- pristine (110) surface of rutile GeO2, ordered monolayer of the thiol C4H10S (R-SH → RS* + H*, R = butyl, H* on a surface anion), 2.8 molecules per square nanometre, with 1 in the computational cell: rev-vdW-DF2 (remark: this kind of calculation missed its lab check; sensitive to the slab's thickness; such tilts were far too large) tail tilt angle θ from the surface normal 58 °
- bare Al(111) surface, ordered monolayer of the phosphonic acid C8H19O3P (R-PO(OH)2 → RPO3* + H2, R = octyl), 4.84 molecules per square nanometre, with 1 in the computational cell: rev-vdW-DF2 (remark: this kind of calculation missed its lab check; such tilts were far too large; the molecules pull a cation off the surface, and may etch it) tail tilt angle θ from the surface normal 35 °
- bare Au(111) surface, ordered monolayer of the thiol C6H5F9S (R-SH → RS* + ½ H2, R = 1H,1H,2H,2H-perfluorohexyl), 3.43 molecules per square nanometre, with 1 in the computational cell: rev-vdW-DF2 (remark: this kind of calculation missed its lab check; without the metal adatoms that real thiolates bind; such tilts were far too large; without the herringbone reconstruction) tail tilt angle θ from the surface normal 40 °